First-principles data

| formula | case | theory | remark | result |
|---|---|---|---|---|
| rutile-phase TiO2 containing 1 Mg and 1 W in place of Ti atoms per 16 formula units | minimum-energy configuration among those tried, full stress relaxation, space group 42, ideal-rutile a ≤ b | PBEsol on r2SCAN+rVV10 geometries | not checked against measurements | mean Born effective charge Z*_aa of Mg 2.25 e; average Mg Born charge Z* parallel to b 2.25 e; site-averaged BEC of Mg along c 2.79 e; mean Born effective charge Z*_aa of O -3.03 e; average O Born charge Z* parallel to b -3.03 e; site-averaged BEC of O along c -3.61 e |
| rock-salt MgO with 1 Ge for Mg and 1 Mg vacancy in 16 formula units | lowest arrangement found, stress-free, space group I4/mmm, pseudocubic axes a ≤ b ≤ c | PBEsol on r2SCAN+rVV10 geometries | not checked against measurements | mean Born effective charge Z*_aa of Mg 1.97 e; average Mg Born charge Z* parallel to b 1.97 e; site-averaged BEC of Mg along c 1.98 e; mean Born effective charge Z*_aa of Ge 3.81 e; average Ge Born charge Z* parallel to b 3.81 e; site-averaged BEC of Ge along c 3.20 e |